Simulation summary

## TiGeO4 (I-4m2), (001) in-plane biaxial strain of +2%
DFT (PBEsol) results
atomic volume: 11.3 Å^3/atom

## ScCdPd4 (F-43m)
DFT (PBEsol) results
atomic volume: 16.6 Å^3/atom

## SnZnS2 (R3m), (0001) in-plane biaxial strain of -0.75%
r2SCAN+rVV10 results
atomic volume: 24.0 Å^3/atom

## BeZn2CdTe4 (Pm)
r2SCAN meta-GGA results
atomic volume: 28.5 Å^3/atom